{"compound": "3C-SiC (F-43m) containing 1.5×10²¹ cm⁻³ of substitutional Se_Si (3.12% of the Si sublattice)", "system": "periodic array of neutral dopants, at the undoped r2SCAN lattice, site symmetry -43m, no spin-orbit coupling", "method": "LAK on r2SCAN geometries", "remark": "not checked against measurements", "calculated undoped host band gap [eV]": 2.134}
{"compound": "GaSb (F-43m) with O on 6.25% of the Sb sites (1.1×10²¹ cm⁻³)", "system": "periodic array of neutral dopants, at the undoped r2SCAN+rVV10 lattice, site symmetry 3m, no spin-orbit coupling", "method": "TASK on r2SCAN geometries", "remark": "not checked against measurements", "calculated undoped host band gap [eV]": 0.889}
{"compound": "4H-SiC (P63mc) with Mg on 1.56% of the C sites (7.6×10²⁰ cm⁻³)", "system": "periodic array of neutral dopants, site beside 4 Si (hexagonal), at the undoped r2SCAN lattice, site symmetry m, no spin-orbit coupling", "method": "HSE06 on r2SCAN geometries", "remark": "not checked against measurements", "calculated undoped host band gap [eV]": 3.136}
{"compound": "Tc-doped 2H-WS2 (P63/mmc) with 4.17% of W sites substituted (7.7×10²⁰ cm⁻³)", "system": "bulk layered crystal, periodic array of neutral dopants, at the undoped r2SCAN+rVV10 lattice, site symmetry mm2, no spin-orbit coupling", "method": "LAK on r2SCAN+rVV10 geometries", "remark": "not checked against measurements", "calculated undoped host band gap [eV]": 1.193}
{"compound": "heavily doped Ge (Fd-3m) with Be substituting for 1.56% of the host atoms (6.8×10²⁰ cm⁻³)", "system": "periodic array of neutral dopants, at the undoped r2SCAN lattice, no spin-orbit coupling, conduction band edge taken at L", "method": "HSE06 on r2SCAN geometries", "remark": "not checked against measurements; the band edge that is followed isn't the host's outermost in this method", "calculated undoped host band gap [eV]": 0.734}
{"compound": "S-substituted Si3Ge (P-4m2, 2.08% of Si atoms replaced, dopant density 7.5×10²⁰ cm⁻³)", "system": "ordered alloy, periodic array of neutral dopants, site beside 2 Si and 2 Ge, at the undoped r2SCAN lattice, site symmetry mm2, no spin-orbit coupling", "method": "LAK on r2SCAN geometries", "remark": "not checked against measurements", "calculated undoped host band gap [eV]": 0.929}
{"compound": "BN in the cubic F-43m structure with 1.56% of the B atoms replaced by Cd (1.3×10²¹ cm⁻³)", "system": "periodic array of neutral dopants, at the undoped r2SCAN lattice, no spin-orbit coupling", "method": "HSE06 on r2SCAN geometries", "remark": "not checked against measurements", "calculated undoped host band gap [eV]": 5.786}
{"compound": "rutile GeO2 (P42/mnm) with Mo on 6.25% of the Ge sites (2.2×10²¹ cm⁻³)", "system": "periodic array of neutral dopants, at the undoped r2SCAN lattice, no spin-orbit coupling", "method": "HSE06 on r2SCAN geometries", "remark": "not checked against measurements", "calculated undoped host band gap [eV]": 3.719}
{"compound": "Zn-substituted GaAlAs2 (P-4m2, 3.12% of Ga atoms replaced, dopant density 3.4×10²⁰ cm⁻³)", "system": "ordered alloy, periodic array of neutral dopants, at the undoped r2SCAN lattice, no spin-orbit coupling", "method": "TASK on r2SCAN geometries", "remark": "not checked against measurements", "calculated undoped host band gap [eV]": 1.992}
{"compound": "Al-site-doped AlSb (F-43m) with 5.4×10²⁰ Ge atoms per cm³ (3.12% of that sublattice)", "system": "periodic array of neutral dopants, at the undoped r2SCAN+rVV10 lattice, no spin-orbit coupling", "method": "HSE06 on r2SCAN geometries", "remark": "not checked against measurements", "calculated undoped host band gap [eV]": 1.739, "calculated dopant-induced band-gap change ΔE_g between host-derived band edges [eV]": 0.026}
{"compound": "Si-site-doped SiGe (F-43m) with 3.7×10²⁰ Se atoms per cm³ (1.56% of that sublattice)", "system": "ordered alloy, periodic array of neutral dopants, at the undoped r2SCAN lattice, site symmetry -43m, no spin-orbit coupling", "method": "HSE06 on r2SCAN geometries", "remark": "not checked against measurements", "calculated undoped host band gap [eV]": 1.092}
{"compound": "γ-InSe (R3m) with Sn on 6.25% of the In sites (1.1×10²¹ cm⁻³)", "system": "bulk layered crystal, periodic array of neutral dopants, site beside 3 Se and 1 In (in its layer's upper half, along z), at the undoped r2SCAN+rVV10 lattice, site symmetry 3m, no spin-orbit coupling", "method": "LAK on r2SCAN+rVV10 geometries", "remark": "not checked against measurements", "calculated undoped host band gap [eV]": 1.149}
{"compound": "α-phase Ga2O3 (space group R-3c) with 6.25% of the Ga atoms replaced by Nb (2.6×10²¹ cm⁻³)", "system": "periodic array of neutral dopants, at the undoped r2SCAN lattice, no spin-orbit coupling", "method": "HSE06 on r2SCAN geometries", "remark": "not checked against measurements", "calculated undoped host band gap [eV]": 4.616}
{"compound": "Te-substituted Si3Ge (P-4m2, 1.04% of Si atoms replaced, dopant density 3.8×10²⁰ cm⁻³)", "system": "ordered alloy, periodic array of neutral dopants, site beside 2 Si and 2 Ge, at the undoped r2SCAN lattice, site symmetry mm2, no spin-orbit coupling", "method": "TASK on r2SCAN geometries", "remark": "not checked against measurements", "calculated undoped host band gap [eV]": 0.757}
{"compound": "Ga-site-doped GaP (F-43m) with 7.7×10²⁰ Cd atoms per cm³ (3.12% of that sublattice)", "system": "periodic array of neutral dopants, at the undoped r2SCAN lattice, no spin-orbit coupling", "method": "r2SCAN meta-GGA", "remark": "not checked against measurements", "calculated undoped host band gap [eV]": 1.850}
{"compound": "In-site-doped InP (F-43m) with 6.1×10²⁰ Sc atoms per cm³ (3.12% of that sublattice)", "system": "periodic array of neutral dopants, at the undoped r2SCAN+rVV10 lattice, no spin-orbit coupling", "method": "TASK on r2SCAN geometries", "remark": "not checked against measurements", "calculated undoped host band gap [eV]": 1.814, "calculated HOMO–LUMO gap of the doped supercell over the sampled k-points [eV]": 1.942}
{"compound": "cubic SrTiO3 (Pm-3m) doped with Sb on 3.7% of the Ti sites (6.2×10²⁰ cm⁻³)", "system": "periodic array of neutral dopants, at the undoped r2SCAN lattice, no spin-orbit coupling", "method": "TASK on r2SCAN geometries", "remark": "not checked against measurements", "calculated undoped host band gap [eV]": 2.708}
{"compound": "In-site-doped InSb (F-43m) with 4.5×10²⁰ Hg atoms per cm³ (3.12% of that sublattice)", "system": "periodic array of neutral dopants, at the undoped r2SCAN+rVV10 lattice, no spin-orbit coupling", "method": "TASK on r2SCAN geometries", "remark": "not checked against measurements", "calculated undoped host band gap [eV]": 0.403}
{"compound": "bulk ZnO (P63mc) in which rhenium occupies 2.78% of the zinc positions (impurity density 1.2×10²¹ cm⁻³)", "system": "periodic array of neutral dopants, at the undoped r2SCAN lattice, site symmetry 1, no spin-orbit coupling", "method": "LAK on r2SCAN geometries", "remark": "not checked against measurements", "calculated undoped host band gap [eV]": 1.465}
{"compound": "Al-site-doped AlP (F-43m) with 7.6×10²⁰ Sn atoms per cm³ (3.12% of that sublattice)", "system": "periodic array of neutral dopants, at the undoped r2SCAN lattice, no spin-orbit coupling", "method": "LAK on r2SCAN geometries", "remark": "not checked against measurements", "calculated undoped host band gap [eV]": 2.399}